crystal  space group  case  method  remark  result
unsupported (110) nanosheet comprising 16 cationic layers of orthorhombic Pca21-HfO2  -  polar axis c, bare  LDA on r2SCAN+rVV10 geometries  not checked against measurements  surface energy σ (mean of both faces) 1.87 J m-2; energy with respect to the bulk monoclinic (P21/c) phase 314.7 meV per cation; total energy of the corresponding bulk phase relative to the bulk m-phase (P21/c) 48.6 meV per cation; absolute vacuum-level difference between the two surfaces 0.02 eV
Mo  Im-3m, #229  C_i defect, 108-site supercell  r²SCAN  not checked against measurements  site preference energy over off-center C in a vacant Mo site (any replaced atom returned to the bulk) 1.43 eV
the reaction AlH2(N(CH3)3)* → AlH2* + N(CH3)3* on W(110)  -  -  rev-vdW-DF2  this method puts whole depositions too far uphill  Δ_rE for separately adsorbed species 0.47 eV
L12 ScGa3  Pm-3m, #221  -  RPBE + Boltzmann transport with electron-phonon scattering  the same calculation in r2SCAN missed its lab check on Hall coefficients for a constant mean free path  weak-field ordinary Hall coefficient at 295 K -2.61 ×10⁻¹⁰ m³/C; Hall mobility limited by electron-phonon scattering at T = 295 K 18 cm²/(V s)
ZrPtAl  P-62m, #189  r2SCAN structure  LAK  -  average carrier speed at the Fermi level 3.90 ×10⁵ m/s
H3PO4 attack on cluster-modeled low-k organosilicate (Si(OSiH3)2(CH3)-OSiH3) in water with Si-O bond rupture  -  3 further explicit waters, etchant at 1 mol/L, associative path  PBE0-D3(BJ)/SMD//B3LYP-D4  this method missed its lab check; the change with temperature is unreliable  log10 of the per-bond transition state theory rate in s⁻¹ at 80 °C in 1 M etchant -2.0; log10 of the per-bond transition state theory rate in s⁻¹ at 160 °C in 1 M etchant -1.4
oxygen vacancy in TiN(001)/amorphous HfO2/TiN(001) capacitor stack with 5.2 nm⁻² of additional oxygen  -  4.2 Å from the electrode's outer plane at interface 1, in the amorphous HfO2, at a site bonded to 4 Hf, 8.6×10¹³ per cm²  HSE06  one site in one model  defect-to-electrode electron transfer (Bader charge analysis) 0.74; shortest distance between Hf atoms across the vacancy 3.36 Å
gaseous In(NCO)2  -  name: bis(isocyanato)indium  binary-encounter-Bethe (BEB) theory on Hartree-Fock orbitals with an ωB97M-V threshold  not checked against measurements  total electron impact ionisation cross-section at 10 eV 0.0756 Å²; total electron impact ionisation cross-section at 12 eV 0.257 Å²; total electron impact ionisation cross-section at 15 eV 1.19 Å²; total electron impact ionisation cross-section at 20 eV 3.00 Å²; total electron impact ionisation cross-section at 30 eV 6.42 Å²; total electron impact ionisation cross-section at 50 eV 9.97 Å²
Ta  Im-3m, #229  H hopping between interstitial positions, no tunneling  r2SCAN + harmonic transition-state theory  this method missed its lab check on activation energies  log10 diffusivity (m²/s, T = 100 °C) -9.1; log10 diffusivity (m²/s, T = 400 °C) -8.1; log10 diffusivity (m²/s, T = 800 °C) -7.5; Arrhenius activation energy E_a of diffusion at 400 °C 0.19 eV; base-10 logarithm of the Arrhenius prefactor for diffusion in m²/s at 400 °C -6.7
gas-phase reaction PbMe → Pb + Me  -  -  a collision-limit estimate on PBE0-D3(BJ)  not checked against measurements; spin-orbit coupling is treated only roughly  log10 of the upper limit to the high-pressure-limit rate constant (s⁻¹) at 200 °C -0.6; log10 of the upper limit to the high-pressure-limit rate constant (s⁻¹) at 300 °C 2.2; log10 of the upper limit to the high-pressure-limit rate constant (s⁻¹) at 400 °C 4.1
freestanding (010)-oriented monoclinic ZrO2 (P21/c) thin film with a thickness of 4 cation layers  -  bare  r2SCAN+rVV10  not checked against measurements; the film left that phase as it relaxed, and what it became depends on the search  out-of-plane distance between metal-ion layers 1 and 2, numbered from each free surface and averaged over the two 2.417 Å; out-of-plane distance between metal-ion layers 2 and 3, numbered from each free surface and averaged over the two 2.758 Å
InGaZnO4 (amorphous, quench rate = 3 K/ps)  -  O atom (bonded to 1 In, 1 Ga and 1 Zn; 2.36 Å from the defect) at an O vacancy holding one H (charge -1; as H on metal; the missing O was bonded to 2 Ga and 1 Zn; nearest metals Ga at 1.6 Å, Zn at 1.7 Å, Ga at 2.1 Å, Ga at 3.1 Å and Zn at 3.5 Å)  HSE06 on r2SCAN geometries  such values missed their lab check; a learned potential made the glass; it may ionize in a larger cell; metals trap two of the electrons, and in HSE06 such forms are almost never as stable as charge +1; the sign means little, as η is near 1  electric quadrupole coupling constant C_Q of the O-17 nucleus -4.40 MHz
R-stacked bilayer WS2 sliding from the AbA BcB to the AbA CaC configuration  -  under a vertical pressure of 0.5 GPa, sites lettered from the bottom, anions in capitals  optB86b-vdW  the same calculation in r2SCAN+rVV10 missed its lab check; sensitive to the choice of valence shells  Frenkel–Kontorova width of a shear-type domain wall 3.94 nm
h-BN  P63/mmc  Cl on N's site  r2SCAN+rVV10 with HSE06 band edges  a charge may not be stable; such peaks were too low in GaN  luminescence band maximum for radiative capture of an electron by the defect with charge +1 1.80 eV
the reaction NbF5(g) + 13/4 SiH2Cl2(g) → NbSi2(s) + 5/4 SiF4(g) + 13/2 HCl(g)  -  -  ωB97M-V with measured sublimation enthalpies and rev-vdW-DF2's formation energy of the solid  this method missed its lab check  ΔH_r at 298 K 0.35 eV
α-cristobalite SiO2(101) with 4.9 single silanols per nm²  -  O atom (in Cl3GeH2HfO3; bonded to H and Ge; accepting an H bond from O, donating an H bond to O; one of 2 alike) of the adsorbed product of the step Ge-O-H* + HfCl4 → Ge-O-HfCl3* + HCl (earlier: GeCl4 binds at O-H and loses Cl as HCl, then H2O replaces the grafted group's Cl with OH, releasing HCl (three times)), coverage 0.61 per nm²  r2SCAN+rVV10  the product may have lower forms  d_O-H 0.99 Å; d_O-Ge 1.75 Å; hydrogen-bond distance to the H of the donor O–H group 1.79 Å; r(H···O) as hydrogen-bond donor 1.71 Å; vertical distance above the highest heavy atom of the adsorbate-free surface 1.0 Å